Simulation summary

Crystal; Space group; System; Functional; Remark; Result
diamond cubic Si; Fd-3m, No. 227; tin at a substitutional site paired with platinum at a substitutional site (SnSi–PtSi), charge -1, spin 1/2, about C1 symmetry, nucleus: Si with 4 Si at 2.36 Å, 5.9 Å from the atom with the most spin, mean of 2 alike; DD-PBE0 on HSE06 geometries; "sensitive to the k-mesh; rough, as it's sensitive to the k-mesh; the isotropic part lacks core polarization"; "²⁹Si isotropic hyperfine coupling constant -32.2 MHz; ²⁹Si anisotropic HFCC A_aniso (A∥ = A_iso + 2A_aniso) -3.82 MHz"
InAlP2, P-4m2 phase, with 6.25% of P replaced by O (1.4 × 10^21 cm^-3); -; ordered alloy, neutral dopants in a periodic supercell, undoped r2SCAN lattice parameters, without SOC; LAK on r²SCAN geometries; "not checked against measurements; one dopant per cell can't show mixed charge states"; ratio of free-carrier concentration in the host bands to dopant concentration 0.00
interstitial O in amorphous In-Ga-Zn oxide (In:Ga:Zn = 2:3:1); -; at a site where it rests at charge 0 as a peroxide ion, with O bonded to Ga at 1.97 Å, In at 2.33 Å, In at 2.57 Å, and O bonded to In at 2.28 Å, In at 2.43 Å; r2SCAN; "a learned potential made the glass; not checked against measurements, and a related check on crystals missed; one site in one model"; (0/-2) level relative to the valence band maximum 0.69 eV
monoclinic HfO2; P21/c; Os on Hf's site, charge -3, spin 1/2, about C1 symmetry, nucleus: Os with 4 O at 1.97 to 2.09 Å and 1 Hf at 2.62 Å, part of the defect and with the most spin; PBEsol on HSE06 geometries; this charge is never the stable one; atomic spin population (Voronoi partitioning) 0.820 electrons
BH3* decomposition to BH2* and H* on the (110) face of molybdenum carrying 2.3 acetylacetonate groups per square nanometer; -; 1.75 nm² cell, acac: acetylacetonate; harmonic transition-state theory on rev-vdW-DF2; "this method missed its lab check on clean surfaces' barriers; the layer rearranges into a higher form than its reference, and a lower one may exist; the layer has a lower arrangement that the search missed; the barrier may be too high, as the path starts above the reactants' lowest state"; log10 of the reverse rate constant in s⁻¹ at 300 °C, per site at unit coverages 8.6
S in fcc Ir: grain-boundary diffusion, Σ9 (221)[1-10] symmetric tilt; -; -; r2SCAN; this method missed its lab check; "substitutional S energy relative to the most stable S site there 0.00 eV; excess energy of the S_Ir–V_Ir defect complex over the most favorable S state there 0.56 eV; ΔE_int for S (interstitial or interstitialcy, relative to the most stable S state there) 0.15 eV"
gaseous GaMe3(SMe2); -; name: (dimethyl sulfide)trimethylgallium; G0W0@ωB97X-D3(BJ)//ωB97X-D3(BJ); not checked against measurements; "binding energy of occupied level 2, counted from the highest, with levels of like energy grouped 9.7 eV; binding energy of occupied level 3, counted from the highest, with levels of like energy grouped 11.9 eV; binding energy of occupied level 4, counted from the highest, with levels of like energy grouped 13.0 eV; binding energy of occupied level 5, counted from the highest, with levels of like energy grouped 13.4 eV; binding energy of occupied level 6, counted from the highest, with levels of like energy grouped 13.6 eV; binding energy of occupied level 7, counted from the highest, with levels of like energy grouped 15.1 eV"
NbAl3; I4/mmm, No. 139; D0₂₂, [101] uniaxial-stress tension (transverse and shear stresses zero); r2SCAN; -; "minimum Nb–Al distance at maximum stress among atoms that are neighbors in the unstrained crystal 2.72 Å; d_max(Nb–Al) at peak stress over pairs that are neighbors at zero strain 3.45 Å; shortest Al–Al bond length at peak stress among bonds present in the unstrained crystal 2.66 Å; max. Al-Al interatomic distance at max. stress (zero-strain neighbor list) 3.33 Å"